Simulation summary

Formula & Symmetry & Theory & Remark & ΔE_mix vs. P4/mmm CrPt5 and P4/mmm WPt5 [meV atom⁻¹] \\
\hline
CrWPt10 & I4/mmm & r2SCAN+rVV10 & doubtful: it includes the strain energy of another functional's geometry & -7.694 \\